Calculated properties

Task: estimate the HSE06 result for interstitial O near the a-SiO<sub>2</sub>/a-InGaZnO<sub>4</sub> interface (1.8 Å into the amorphous InGaZnO4 from interface 1, bonded to 1 In + 1 Si + 1 Zn at charge +2, bonded to 1 In + 1 Si + 1 Zn at charge -2) (remark: one site in one model; the defect moves or rebonds away from this site; not converged with the cell's size; its depth differs with its charge; this method missed its lab check).
Answer: (+2/+1) charge transition level above the VBM of amorphous InGaZnO<sub>4</sub> 0.97 eV, trap depth below the conduction band of amorphous InGaZnO<sub>4</sub>, +2/+1 transition 1.65 eV, (+2/+1) charge transition level above the VBM of amorphous SiO<sub>2</sub> 1.37 eV and trap depth below the conduction band of amorphous SiO<sub>2</sub>, +2/+1 transition 6.10 eV